First-principles data

| formula | space group | functional | second-order elastic constant C44 [GPa] | Poisson's ratio (Voigt–Reuss–Hill average) | vL (polycrystal) [km s⁻¹] | isotropic aggregate VS [km s⁻¹] | Debye temperature ΘD from the average sound velocity [K] |
|---|---|---|---|---|---|---|---|
| Eu2STe | P4/mmm | MACE-MPA-0 (machine-learned potential) | 19.24 | 0.237 | 3.504 | 2.058 | 217.4 |